Computed values

According to r²SCAN, an O vacancy holding one H in amorphous In-Ge oxide (In:Ge = 5:1) (charge 0, with H bonded to Ge at 1.58 Å, In at 2.18 Å, and 2.64 Å from the nearest O) (remark: a learned potential made the glass) has a Bader charge on H of -0.38 e. According to r²SCAN, H_O (one H on an O site) in amorphous In-W-Zn oxide with In:W:Zn = 3:1:2 (charge: 0, H–In bonds: 1.85 Å and 2.15 Å, nearest O to H: 2.78 Å) (remark: a learned potential made the glass) has a Bader charge on H of -0.45 e. At the r²SCAN level, an additional H atom in a-Ta75Si25 (saddle point that sets the percolation threshold energy in one cell, nearby Ta at 1.84, 1.87 and 1.87 Å) (remark: a learned potential made the glass) shows a H Bader charge of -0.65 e, an approx. partial volume V_H of 2.7 Å³ and a maximum host-atom displacement (Ta atom) of 0.13 Å. At the r²SCAN level, cleavage through a sheet of interstitial H in the (111) plane of Ir (Fm-3m) (7.82 H per nm² or 1 per 2 primitive cells of the plane, neutral cell, cut between atomic planes 2.22 Å apart, with H in the crystal before cleaving) shows a Bader charge on H of -0.01 e and a closest H-Ir contact of 1.948 Å. According to GGA-PBEsol, brittle cleavage on a (110) plane containing an interstitial hydrogen layer in Fe (No. 229) (Γ_H = 4.55 nm⁻² (1 per 4 primitive 2D cells), cell charge q = 0, cleavage between atomic planes spaced by 1.97 Å, pre-cleavage state with H in the host) has a Bader charge on H of -0.35 e, a closest H-Fe contact of 1.636 Å, a local magnetic moment on H of 0.02 μ_B and a length increase ΔL perpendicular to the sheet of 0.11 Å.